{"formula": "V4InC3", "sg": "No. 194", "xc": "PBE", "calculated VBM–CBM gap [eV]": 0.00}
{"formula": "Ni3Ag3Sn2", "sg": "No. 6", "case": "+3% biaxial strain in the (001) plane, other dimensions held", "xc": "PBEsol", "calculated VBM–CBM gap [eV]": 0.00}